We ran HSE06 on r²SCAN+rVV10 geometries on the 180° domain wall on (100) in polar orthorhombic (Pca21) ZrO2 (with the tetragonal pattern kept and the polar layers shifted by half a cell, strained across the polar axis by 0% along a and -3% along b) (remark: not checked against measurements) and found that its σ_DW is 409.6 mJ/m² and its DW motion barrier for a uniform one-step displacement of the whole wall, O confined to its cation tetrahedron is 2.8 mJ/m². When RuO4 adsorbed on the β-Si3N4(0001) surface bearing 6.0 F and 6.0 NH groups per nm² (coverage 0.67 per nm², intact) is calculated with rev-vdW-DF2//r²SCAN+rVV10 (remark: not checked against measurements; the gap nearly closes, so it's sensitive to the cell and method), the E_ad (negative values indicate attraction to the surface) is -0.31 eV. We ran DFT (PBEsol) on cubic nickel (Ni) (space group Fm-3m) (in tension along [110], other stresses relaxed) and found that its lateral strain normal to both the tensile axis and [001] at 10% elongation is 0.2 % and its lateral strain normal to both the tensile axis and [001] at 12.5% elongation is 0.4 %. We ran ωB97M-V/SMD//B3LYP-D4 with no outer waters on [Ir(NH3)6]4+ (solvent: water) (octahedral, doublet) and found that its highest occupied orbital eigenvalue ε_H is -12.611 eV, its LUMO energy (may be a diffuse state) is -4.372 eV, its implicit-solvent free energy of solvation is -3222.0 kJ/mol and its dipole moment relative to the centre of mass is 0.22 D.